First-principles data

According to r²SCAN, hexagonal Mo3RbSe3 in #176 has a magnetization M of 0.00 μ_B/atom.
At the GGA-PBE level, cubic MoTlCs2F6 in #225 shows a magnetization M of 0.30 μ_B/atom.
According to r²SCAN+rVV10, RbAg2NbS4 in C2/m has a magnetization M of 0.00 μ_B/atom.
According to r²SCAN+U, orthorhombic CrGdO3 in #63 has a magnetization M of 0.80 μ_B/atom.
According to r²SCAN+U, monoclinic AlFeNd2O6 in #11 (remark: 4f moments left out) has a magnetization M of 0.00 μ_B/atom.
According to r²SCAN, tetragonal AuNiMn2As2 in #115 has a magnetization M of 1.50 μ_B/atom.
According to r²SCAN, rhombohedral Th3N4 in #166 has a magnetization M of 0.00 μ_B/atom.
According to HSE, triclinic MgPuO2(OH)4·2H2O in #2 has a magnetization M of 0.11 μ_B/atom.
According to r²SCAN, nepheline (AlNaSiO4) in #173 has a magnetization M of 0.00 μ_B/atom.
At the r²SCAN level, Li2V5O7 in P-1 shows a magnetization M of 0.00 μ_B/atom.
According to vdW-DF3-opt2, GeSiTe3 in C2/m has a magnetization M of 0.00 μ_B/atom.
At the r²SCAN+U level, rhombohedral GaFe4CoO8 in #160 shows a magnetization M of 0.57 μ_B/atom.